DFT results

[DFT-r2SCAN] GeB31CN31 [R3m]: shear modulus μ = 379 GPa, modulus of elasticity = 853 GPa
[r²SCAN+rVV10] LiBeSb [F4̄3m], H interstitial: E_bind (single H interstitial) = -1.24 eV, volume change on inserting one H atom = 11.9 Å^3, net spin moment change of the simulation cell after inserting one hydrogen atom = 0.60 Bohr magnetons
[DFT-r2SCAN] Hf2CN [Fd-3m]: surface energy weighted by Wulff facet area fractions = 1.77 J/m², equilibrium morphology flatness = 1, elongation of the Wulff shape = 1, ΔEf (5 nm particle) = -1.362 eV atom⁻¹
[DFT-r2SCAN] Sc₂MgSb₂Te [Immm]: shear modulus μ = 36 GPa, modulus of elasticity = 90 GPa
[DFT-r2SCAN] Na₂HgGeO₄ [Pc]: shear modulus μ = 19 GPa, modulus of elasticity = 52 GPa
[DFT-r2SCAN] ScZrC [Pmmn]: shear modulus μ = 73 GPa, modulus of elasticity = 180 GPa
[r²SCAN+U+rVV10] Cu₁₃O₇ [C2/m]: heat of formation = -0.54 eV atom⁻¹
[r²SCAN+rVV10] YCdPSe [P3m1]: average volume per atom = 25.1 A^3/atom